When CoNi (space group R-3m) is calculated with r2SCAN, the ε2^inter(0.5 eV) is 82, the ε2^inter(0.75 eV) is 52, the ε2^inter(1 eV) is 34, the ε2^inter(1.25 eV) is 29, the ε2^inter(1.5 eV) is 24 and the ε2^inter(2 eV) is 20.
When Y5Sn2Si2 (space group Cmce) is calculated with r2SCAN, the ε2^inter(3 eV) is 11 and the ε2^inter(5 eV) is 8.8.
When Pt2Te (space group P63/mmc) is calculated with r2SCAN, the ε2^inter(3 eV) is 14 and the ε2^inter(5 eV) is 8.0.
We ran r2SCAN on TiNbMo2 (space group Fm-3m) and found that its ε2^inter(0.5 eV) is 79, its ε2^inter(0.75 eV) is 53, its ε2^inter(1 eV) is 30, its ε2^inter(1.25 eV) is 27, its ε2^inter(1.5 eV) is 18 and its ε2^inter(2 eV) is 19.